First-principles data

MnCoNi (I4mm) / MEAM (force field) / bulk modulus 179 GPa
CuAu-I-type GaSb0.5As0.5, SL with (m, n) = (1, 1) / DFT (r2SCAN) / bulk modulus 62 GPa
BaSrCuO2Te (P4/mmm), SL with (m, n) = (2, 2) / MACE-MPA-0 (machine-learned potential) / bulk modulus 59 GPa
ordered Cd0.5Mg0.5O (P-4m2) / MACE-MPA-0 (machine-learned potential) / bulk modulus 96 GPa
TiMoSeS (P3m1) / DFT (PBE) / bulk modulus 150 GPa
MnFeCo (I4mm) / MEAM (force field) / bulk modulus 175 GPa
AlSb (F-43m) / PBE+D3(BJ) / bulk modulus 55 GPa [observed: bulk modulus = 59.2 GPa (298 K, adiabatic)]
MoWSi2C4 (P3m1), 1 + 1 superlattice / PET-OMat-S (machine-learned potential) / bulk modulus 208 GPa
MnCoPt3Ni3 (Pmmm), SL with (m, n) = (2, 2) / PET-OMat-S (machine-learned potential) / bulk modulus 174 GPa
FeSeS (P2/m), SL with (m, n) = (1, 1) / PET-OMat-S+D3(BJ) (machine-learned potential) / bulk modulus 149 GPa
ordered Zr0.5Ti0.5S2 (P-3m1) / PBE+D3(BJ) / bulk modulus 41 GPa
Co2Pt2CuNi (Pmm2), SL with (m, n) = (1, 1) / PET-OMat-S (machine-learned potential) / bulk modulus 189 GPa
Mo6AlIr (P-4m2), SL with (m, n) = (2, 2) / PET-MAD-S 1.6 (machine-learned potential) / bulk modulus 197 GPa
Co6NiPd (Pmm2), SL with (m, n) = (1, 1) / SevenNet-l3i5 (machine-learned potential) / bulk modulus 187 GPa
MoWGe2Si2 (C2/m), 2 + 2 superlattice / PET-OMat-S (machine-learned potential) / bulk modulus 181 GPa
TaWMo4 (Cmme), SL with (m, n) = (2, 2) / EAM (force field) / bulk modulus 262 GPa
In2Al2PNSb2 (P3m1), SL with (m, n) = (1, 1) / SevenNet-0 (machine-learned potential) / bulk modulus 51 GPa
zinc-blende GaSb (F-43m) / optB86b-vdW / bulk modulus 48 GPa [observed: bulk modulus = 57 GPa (zincblende)]
ordered Ba0.5Sr0.5F2 (P4/nmm), SL with (m, n) = (2, 2) / PET-MAD-S 1.6+D3(BJ) (machine-learned potential) / bulk modulus 68 GPa
Ba2Ag2BiAs (P-3m1), SL with (m, n) = (2, 2) / PET-MAD-S 1.6 (machine-learned potential) / bulk modulus 41 GPa
ordered PdGe0.5Si0.5 (Pmn2_1) / PET-OMAD-S (machine-learned potential) / bulk modulus 147 GPa
La2AlGaO6 (P4/mmm), SL with (m, n) = (1, 1) / MACE-MPA-0 (machine-learned potential) / bulk modulus 196 GPa
TaNbCN (P321), SL with (m, n) = (1, 1) / PET-MAD-S 1.6 (machine-learned potential) / bulk modulus 278 GPa
Hf2TiCrN4 (P-3m1), SL with (m, n) = (1, 1) / PET-OMat-S (machine-learned potential) / bulk modulus 227 GPa
CsRbSe (P4/mmm), SL with (m, n) = (2, 2) / PET-OMat-S (machine-learned potential) / bulk modulus 13 GPa
wurtzite GaAs / DFT (PBE) / bulk modulus 60 GPa [observed: GaAs (cubic, F-43m): bulk modulus = 75 GPa]
ZnHfO3 (R-3c) / MACE-MPA-0 (machine-learned potential) / bulk modulus 187 GPa
CoCu (P4/mmm), SL with (m, n) = (1, 1) / EAM (force field) / bulk modulus 147 GPa
TaNb3BiAsP2 (Pm), SL with (m, n) = (2, 2) / PET-OMAD-S (machine-learned potential) / bulk modulus 161 GPa
YLuO3 (P3m1), SL with (m, n) = (1, 1) / MACE-MPA-0 (machine-learned potential) / bulk modulus 155 GPa
BaSrCl4 (P4/mmm), 1 + 1 superlattice / DFT (PBE) / bulk modulus 32 GPa
TiPtSi2 (Pmn2_1) / PET-OMAD-S (machine-learned potential) / bulk modulus 154 GPa